Simulation summary

Compound	Space group	System	Functional	Remark	Specific surface energy [J m⁻²]
PdAgS4	P2/c	(010) surface, 11.6 Å film	MACE-MPA-0 (machine-learned potential)	-	0.23
WNi3	I4/mmm	(100) surface, 5.3 Å film	mBEEF	doubtful: it includes the strain energy of another functional's geometry	2.91